Simulation summary

[DD-PBE0 on HSE06 geometries] B4 ZnO, vacancy–Cu defect pair (VZn–CuZn), charge -2, spin 1/2, about Cs symmetry, nucleus: Zn with 4 O at 1.95 to 1.98 Å, 3.23 Å from the atom with the most spin, mean of 2 alike: quadrupole coupling constant of ⁶⁷Zn = 4.20 MHz, local spin population from Voronoi analysis = -0.001 electrons
[PBEsol on HSE06 geometries] InGaZnO₄ (No. 10), Sb dopant on a Ga site (SbGa), Ga and Zn ordered in rows, charge +1, spin 1/2, about Cs symmetry, nucleus: Zn with 4 O at 1.95 to 2.03 Å, 3.25 Å from the atom with the most spin, mean of 2 alike (remark: this charge is never the stable one): quadrupole coupling constant of ⁶⁷Zn = 11.2 MHz, local spin population from Voronoi analysis = 0.012 electrons